{"compound": "initial complex of MoH(O)2Br with BH3 on the gas-phase ligand-exchange pathway to MoH2(O)2 + BH2Br", "system": "singlet", "method": "ωB97X-D3(BJ)", "separation of the boron and bromine atoms between which the reaction forms a bond [Å]": 4.31, "Mayer bond order of the B–Br bond formed in the reaction": 0.00}